First-principles data

aqueous cleavage of the Si-O bond of Si-OH at a corner of the cage Si4O6, whose other corners bear H (a cluster model of SiO2) by HF with H3O⁺, 3 further explicit waters, etchant at 1 mol/L, its parts already together, associative path by LC-ωPBE-D3(BJ)/SMD//B3LYP-D4 (remark: this method missed its lab check; in ωB97M-V/SMD it lies below a neighboring minimum, so is no barrier from that side) → G(TS2) − G(separated reactants) for H transfer at 25 °C 38.2 kJ/mol
aqueous-phase reaction in which HO₂⁻ oxidizes the Ge-Ge bond of the germanium model cluster GeH₂F-GeH₃, 3 further explicit waters, etchant at 1 mol/L, multistep oxidation by ωB97M-V/C-PCM//B3LYP-D4 (remark: this method missed its lab check; probably too high, as this functional overestimates saddles with a long O-O bond) → relative Gibbs energy of TS2 at 25 °C (forming Ge–O, breaking Ge–Ge and O–O, separated reactants = 0) 65.8 kJ/mol
the aqueous cleavage of the Si-O bond of Si(OSiH3)2F-OSiH3 (a cluster model of SiO2) by water (helped by H3PO4), 3 further explicit waters, etchant at 1 mol/L, associative path by LC-ωPBE-D3(BJ)/SMD//B3LYP-D4 (remark: this method missed its lab check; in ωB97M-V/SMD it lies below a neighboring minimum, so is no barrier from that side) → G(TS2) − G(separated reactants) for H transfer at 25 °C 50.0 kJ/mol, Gibbs free energy of TS3 (H transfer) relative to the separated reactants at 25 °C 53.1 kJ/mol, Gibbs free energy of the fourth transition state (Si-O bond cleavage) relative to the separated reactants at 25 °C 56.6 kJ/mol
aqueous cleavage of the Al-O bond of [Al(OH)3-OSi(OH)3]⁻ (a cluster model of a silicate of Al) by HF with H3O⁺, 3 further explicit waters, etchant at 1 mol/L, its parts already together, a path on which the metal first binds the new group by ωB97M-V/SMD//B3LYP-D4 (remark: this method missed its lab check; in ωB97M-V/SMD it lies below a neighboring minimum, so is no barrier from that side; includes the metal's uptake of water; the metal may hold too few waters; forms with a further bridge, which can be much lower, were left out) → G(TS2) − G(separated reactants) for H transfer at 25 °C -52.0 kJ/mol
acid hydrolysis of the Si–N bond in the silicon nitride cluster model Si(OH)₃-NH₂ by H₃O⁺ in aqueous solution, 6 further explicit waters, etchant at 1 mol/L, associative path by PBE0-D3(BJ)/SMD//B3LYP-D4 (remark: this method missed its lab check; in ωB97M-V/SMD it lies below a neighboring minimum, so is no barrier from that side) → G(TS2) − G(separated reactants) for H transfer at 25 °C -14.7 kJ/mol
aqueous cleavage of the Si-O bond of Si(OH)2-O in the ring Si(OH)2O(Si(OH)2O) (a cluster model of strained SiO2) by HF with H3O⁺, 3 further explicit waters, etchant at 1 mol/L, its parts already together, associative path by ωB97M-V/C-PCM//B3LYP-D4 (remark: this method missed its lab check; a structure keeps a stray imaginary mode) → relative Gibbs energy of TS2 at 25 °C (Si-O cleavage and 3 H transfers, separated reactants set to zero) 8.9 kJ/mol
the aqueous cleavage of the Si-O bond of Si(SiH3)3-OH (a cluster model of silicon) by HF2⁻, 3 further explicit waters, etchant at 1 mol/L, associative path by PBE0-D3(BJ)/SMD//B3LYP-D4 (remark: this method missed its lab check; in ωB97M-V/SMD it lies below a neighboring minimum, so is no barrier from that side) → G_rel of transition state 2 (H transfer and Si–O bond rupture, 25 °C, zero at the isolated reactants) 43.8 kJ/mol
aqueous cleavage of the Si-Si bond of SiH(OSiH3)2-SiH3 (a cluster model of silicon's native oxide) by F⁻, 3 further explicit waters, etchant at 1 mol/L, associative path by DLPNO-CCSD(T)/CBS//B3LYP-D4 plus ωB97M-V/SMD solvation (remark: this method missed its lab check; no saddle was found, so a constrained structure stands in for it) → G_rel of the second TS (Si–Si bond rupture, 25 °C, zero at the isolated reactants) 56.2 kJ/mol
Si–O bond cleavage in the silicon cluster model Si(SiH₃)₃-OH by HF in aqueous solution, 3 further explicit waters, etchant at 1 mol/L, associative path by DLPNO-CCSD(T)/CBS//B3LYP-D4 plus ωB97M-V/SMD solvation (remark: this method missed its lab check; in ωB97M-V/SMD it lies below a neighboring minimum, so is no barrier from that side) → relative Gibbs energy of TS2 at 25 °C (Si-O cleavage and 2 H transfers, separated reactants set to zero) 81.0 kJ/mol
the aqueous oxidation of the Si-H bond of SiH2(GeH3)-H (a cluster model of SiGe) by HO2⁻, 3 further explicit waters, etchant at 1 mol/L, multistep oxidation by ωB97M-V/C-PCM//B3LYP-D4 (remark: this method missed its lab check; probably too high, as this functional overestimates saddles with a long O-O bond) → ΔG‡ of TS2 for H transfer with O–H formation, Si–H cleavage and O–O cleavage at 25 °C, measured from the separated reactants 76.0 kJ/mol
H₃O⁺-mediated Si–O bond hydrolysis in Si(OSiH₃)(CH₃)₂–OSiH₃ (low-k SiCOH cluster model) in aqueous solution, 3 further explicit waters, etchant at 1 mol/L, associative path by LC-ωPBE-D3(BJ)/SMD//B3LYP-D4 (remark: this method missed its lab check; in ωB97M-V/SMD it lies below a neighboring minimum, so is no barrier from that side; probably too high, as the hydronium must stay beside the bond) → Gibbs free energy of TS2 (Si–O bond cleavage) relative to the separated reactants at 25 °C 81.6 kJ/mol
aqueous SiH(SiH₃)₂-GeH₃ + F⁻ reaction (Si–Ge cleavage, SiGe cluster model), 3 further explicit waters, etchant at 1 mol/L, associative path by PBE0-D3(BJ)/SMD//B3LYP-D4 (remark: this method missed its lab check; no saddle was found, so a constrained structure stands in for it) → Gibbs free energy of TS2 (Si–Ge bond cleavage) relative to the separated reactants at 25 °C 107.3 kJ/mol
hydrolytic cleavage of the Si-Si bond of SiH₂(OH)-Si(SiH₃)₃ in liquid water (cluster model for Si), 3 further explicit waters, in pure water, direct path with no adduct by LC-ωPBE-D3(BJ)/SMD//B3LYP-D4 (remark: this method missed its lab check; in ωB97M-V/SMD it lies below a neighboring minimum, so is no barrier from that side) → G(TS2) − G(separated reactants) for H transfer at 25 °C 60.1 kJ/mol
aqueous oxidation of the Si-C bond of Si(OSiH3)3-CH3 (a cluster model of a low-k organosilicate) by HO2⁻, 3 further explicit waters, etchant at 1 mol/L, multistep oxidation by ωB97M-V/C-PCM//B3LYP-D4 (remark: this method missed its lab check; probably too high, as this functional overestimates saddles with a long O-O bond) → Gibbs energy of the second transition state relative to the separated reactants (C-O forms, Si-C breaks and O-O breaks, 25 °C) 116.4 kJ/mol
the aqueous cleavage of the Si-O bond of SiF3-OB(OH)3⁻ (a cluster model of borosilicate glass) by water, 3 further explicit waters, in pure water, associative path by PBE0-D3(BJ)/SMD//B3LYP-D4 (remark: this method missed its lab check; in ωB97M-V/SMD it lies below a neighboring minimum, so is no barrier from that side) → G(TS2) − G(separated reactants) for H transfer at 25 °C 12.5 kJ/mol
aqueous-phase reaction of HF, aided by H₃O⁺, with the silicon nitride model compound Si(NH₂)₂(OH)-NHSiH₃ to break the Si–N bond, 3 further explicit waters, etchant at 1 mol/L, its parts already together, associative path by ωB97M-V/SMD//B3LYP-D4 (remark: this method missed its lab check; in ωB97M-V/SMD it lies below a neighboring minimum, so is no barrier from that side) → ΔG‡ of TS2 (2 H transfers) measured from the separated reactants at 25 °C -57.7 kJ/mol
hydrolytic cleavage of the Si-C bond in aqueous Si(CH₃)₂(OH)-CH₃ (a cluster representing a low-k OSG dielectric), 3 further explicit waters, in pure water, dissociative path by DLPNO-CCSD(T)/CBS//B3LYP-D4 plus ωB97M-V/SMD solvation (remark: this method missed its lab check; no saddle was found, so a constrained structure stands in for it) → ΔG(TS2) vs. separated reactants (Si–O formation, 3 H transfers, 25 °C) 119.9 kJ/mol
aqueous cleavage of the Si-N bond of Si(SiH3)(NH2)2-NHSiH3 (a cluster model of silicon-rich nitride) by F⁻, 3 further explicit waters, etchant at 1 mol/L, associative path by ωB97M-V/SMD//B3LYP-D4 (remark: this method missed its lab check; in ωB97M-V/SMD it lies below a neighboring minimum, so is no barrier from that side) → G(TS2) − G(separated reactants) for H transfer at 25 °C 65.1 kJ/mol
the aqueous cleavage of the Si-As bond of Si(OH)3-AsH2 (a cluster model of arsenic-doped silicon) by HF2⁻, 3 further explicit waters, etchant at 1 mol/L, associative path by ωB97M-V/SMD//B3LYP-D4 (remark: this method missed its lab check; in ωB97M-V/SMD it lies below a neighboring minimum, so is no barrier from that side) → Gibbs free energy of TS2 (Si–As bond cleavage) relative to the separated reactants at 25 °C 32.5 kJ/mol, Gibbs free energy of TS3 (H transfer) relative to the separated reactants at 25 °C 13.4 kJ/mol
acidic hydrolysis of Si(NH₂)(OH)₂-OSiH₃ (a SiON cluster model) at the Si-O bond by H₃O⁺ in aqueous solution, 3 further explicit waters, etchant at 1 mol/L, associative path by ωB97M-V/C-PCM//B3LYP-D4 (remark: this method missed its lab check; in ωB97M-V/SMD it lies below a neighboring minimum, so is no barrier from that side) → G(TS2) − G(separated reactants) for H transfer at 25 °C 1.8 kJ/mol
solution-phase Si–Br scission by HF (halogen-etched silicon model cluster Si(SiH₃)₃–Br, water as solvent), 3 further explicit waters, etchant at 1 mol/L, associative path by LC-ωPBE-D3(BJ)/SMD//B3LYP-D4 (remark: this method missed its lab check; no saddle was found, so a constrained structure stands in for it) → Gibbs free energy of TS2 (Si–Br bond cleavage) relative to the separated reactants at 25 °C 46.5 kJ/mol
Si-N bond breaking by H2O (aqueous, Si3N4 cluster model Si(NH₂)₂F-NHSiH₃), 1 further explicit water, in pure water, associative path by ωB97M-V/SMD//B3LYP-D4 (remark: this method missed its lab check; in ωB97M-V/SMD it lies below a neighboring minimum, so is no barrier from that side) → G(TS2) − G(separated reactants) for H transfer at 25 °C 41.9 kJ/mol, Gibbs free energy of TS3 (H transfer) relative to the separated reactants at 25 °C 42.4 kJ/mol
solution-phase Si–Cl scission by HF (halogen-etched silicon model cluster SiH(SiH₃)₂–Cl, water as solvent), 3 further explicit waters, etchant at 1 mol/L, associative path by PBE0-D3(BJ)/SMD//B3LYP-D4 (remark: this method missed its lab check; in ωB97M-V/SMD it lies below a neighboring minimum, so is no barrier from that side) → G_rel of transition state 2 (H transfer and Si–Cl bond rupture, 25 °C, zero at the isolated reactants) 4.8 kJ/mol
aqueous Si(OH)₃-F + H2O reaction (Si–F cleavage assisted by H₃PO₄), 3 further explicit waters, etchant at 1 mol/L, associative path by ωB97M-V/SMD//B3LYP-D4 (remark: this method missed its lab check; in ωB97M-V/SMD it lies below a neighboring minimum, so is no barrier from that side) → G(TS2) − G(separated reactants) for H transfer at 25 °C 55.2 kJ/mol